Within GGA-PBEsol, neutral antisite Au on the Bi sublattice (AuBi) in Bi$_2$AuMg$_6$ [No. 189] (relative to the pure elements, supercell of 27 atoms) is found to have a formation energy of -0.3 eV.
Within rev-vdW-DF2, a neutral Se vacancy (site 1 of 5) in HfPt4Se10 [P-3m1] (45-atom cell, from the pure elements) (remark: doubtful: it includes the strain energy of another functional's geometry) is found to have a formation energy of 1.9 eV.
A neutral missing Si atom (VSi) (next to 6 Hf and 3 Pd) in PdHfSi [No. 11] (relative to the pure elements, supercell of 36 atoms) was studied in r²SCAN, where its formation energy equals 3.6 eV.
Within GGA-PBEsol, a neutral missing Sn atom (Va$_{\mathrm{Sn}}$) in Sn$_2$V$_5$Ti [No. 115] (relative to the pure elements, supercell of 32 atoms) is found to have a formation energy of 3.6 eV.
Within r²SCAN, a neutral missing Te atom (VTe) (site 2 of 4) in Mo$_3$TaS$_4$Te$_4$ [No. 6] (relative to the pure elements, supercell of 24 atoms) (remark: doubtful: it includes the strain energy of another functional's geometry) is found to have a formation energy of 1.9 eV.
Within GGA-PBEsol, a neutral B interstitial defect (B$_{\mathrm{i}}$) in Zn$_4$PdHf [No. 191] (relative to the pure elements, supercell of 36 atoms) is found to have a formation energy of 1.1 eV.
A neutral B interstitial defect (B$_{\mathrm{i}}$) in Zn$_4$RhZr$_5$ [No. 123] (relative to the pure elements, supercell of 40 atoms) was studied in r²SCAN, where its formation energy equals -0.2 eV.
Neutral antisite Au on the Mg sublattice (AuMg) in AuMgBa [No. 187] (relative to the pure elements, supercell of 24 atoms) was studied in GGA-PBEsol, where its formation energy equals -0.8 eV.
The neutral Lu self-interstitial (Lu$_{\mathrm{i}}$) in ZnLu$_2$O$_4$ [No. 12] (relative to the pure elements, supercell of 28 atoms) was studied in r²SCAN, where its formation energy equals -1.0 eV.
A neutral Mg vacancy in Mg2CdZn2Se5 [I-4m2] (30-atom cell, from the pure elements) was studied in r²SCAN, where its formation energy equals 5.5 eV.
Neutral antisite Ge on the Se sublattice (GeSe) (site 2 of 4) in Sc$_2$GeSe$_4$ [No. 160] (relative to the pure elements, supercell of 28 atoms) was studied in rev-vdW-DF2 (remark: doubtful: it includes the strain energy of another functional's geometry), where its formation energy equals 3.7 eV.
A neutral missing Y atom (VY) in YB [No. 166] (28-atom supercell, B-rich conditions) was studied in HSE (remark: doubtful: it includes the strain energy of another functional's geometry), where its formation energy equals 1.8 eV.
A neutral O vacancy in Sc2ZrO [Cmmm] (36-atom cell, from the pure elements) was studied in r2SCAN+rVV10, where its formation energy equals 6.5 eV.
Within r²SCAN, a neutral missing Si atom (VSi) (site 3 of 6) in Sn$_2$Si$_6$C$_5$Ge$_3$ [No. 6] (relative to the pure elements, supercell of 32 atoms) is found to have a formation energy of -1.6 eV.
The neutral Au self-interstitial (Au$_{\mathrm{i}}$) in RhAuO$_2$ [No. 194] (relative to the pure elements, supercell of 32 atoms) was studied in r²SCAN, where its formation energy equals 6.1 eV.
Within PET-OMAD-S (machine-learned potential), a neutral Ta-on-Y antisite (site 2 of 2) in Y3TaPt12 [P4/mmm] (32-atom cell, from the pure elements) is found to have a formation energy of 1.2 eV.
Within HSE, a neutral missing Sb atom (VSb) (site 2 of 2) in Ba$_8$Sb$_5$Te [No. 82] (relative to the pure elements, supercell of 28 atoms) (remark: doubtful: it includes the strain energy of another functional's geometry) is found to have a formation energy of 1.1 eV.
A neutral Zr vacancy (8-fold site) in Zr5Pb3As [P63/mcm] (36-atom cell, from the pure elements) was studied in r2SCAN+rVV10, where its formation energy equals 2.4 eV.
A neutral missing Mg atom (VMg) in AlGa$_2$LaMg [No. 119] (relative to the pure elements, supercell of 25 atoms) was studied in OFR2 (remark: doubtful: it includes the strain energy of another functional's geometry), where its formation energy equals 1.0 eV.
A neutral missing Nb atom (VNb) in NbLaSr$_2$N$_4$ [No. 31] (relative to the pure elements, supercell of 32 atoms) was studied in mBEEF (remark: doubtful: it includes the strain energy of another functional's geometry), where its formation energy equals 12.7 eV.
A neutral missing Te atom (VTe) (site 1 of 3) in TaZrSeTe$_3$ [No. 156] (relative to the pure elements, supercell of 24 atoms) was studied in r2SCAN+D3(BJ), where its formation energy equals 1.8 eV.
Neutral antisite Au on the Y sublattice (AuY) in Au$_3$YCa$_2$ [No. 65] (relative to the pure elements, supercell of 24 atoms) was studied in r²SCAN, where its formation energy equals 0.5 eV.
Within GGA-PBEsol, a neutral missing Ni atom (VNi) (site 2 of 3) in Al$_6$Ni$_5$Pt [No. 65] (relative to the pure elements, supercell of 36 atoms) is found to have a formation energy of 1.2 eV.
A neutral Pd-on-Au antisite in Ba2Pd6AuB [R-3m] (40-atom cell, from the pure elements) was studied in r²SCAN (remark: doubtful), where its formation energy equals 0.7 eV.
A neutral missing Rh atom (VRh) (next to 3 Rh and 5 Zn) in Zn$_5$Rh$_5$Sr$_2$ [No. 47] (relative to the pure elements, supercell of 24 atoms) was studied in HSE (remark: doubtful: it includes the strain energy of another functional's geometry), where its formation energy equals 1.5 eV.
Within SevenNet-l3i5 (machine-learned potential), neutral antisite Rh on the Ag sublattice (RhAg) in Ag$_2$RhMg$_6$ [No. 164] (relative to the pure elements, supercell of 36 atoms) is found to have a formation energy of -0.9 eV.
A neutral missing Mg atom (VMg) in MgLiFrTe$_2$ [No. 119] (relative to the pure elements, supercell of 25 atoms) was studied in MS1 (remark: doubtful: it includes the strain energy of another functional's geometry), where its formation energy equals 4.0 eV.
Within SevenNet-l3i5 (machine-learned potential), a neutral missing Ti atom (VTi) in PdTi$_2$N [No. 194] (relative to the pure elements, supercell of 32 atoms) is found to have a formation energy of 2.1 eV.
A neutral missing S atom (VS) (next to 4 Mg) in ordered Mg$_{0.5}$Cd$_{0.5}$S [No. 160] (relative to the pure elements, supercell of 32 atoms) was studied in MS-PBEl (remark: doubtful: it includes the strain energy of another functional's geometry), where its formation energy equals 4.4 eV.
The neutral La self-interstitial (La$_{\mathrm{i}}$) in Sn$_7$Ru$_2$La$_3$ [No. 10] (relative to the pure elements, supercell of 24 atoms) was studied in GGA-PBEsol, where its formation energy equals 2.1 eV.
A neutral missing N atom (VN) (site 4 of 4) in Nb$_3$Ti$_4$N$_7$ [No. 12] (relative to the pure elements, supercell of 42 atoms) was studied in HSE (remark: doubtful: it includes the strain energy of another functional's geometry), where its formation energy equals 2.2 eV.
Within BLYP, neutral antisite Zn on the S sublattice (ZnS) (next to 1 Cd and 3 Zn) in Zn$_3$CdS$_2$Te$_2$ [No. 6] (relative to the pure elements, supercell of 32 atoms) (remark: doubtful: it includes the strain energy of another functional's geometry) is found to have a formation energy of 3.5 eV.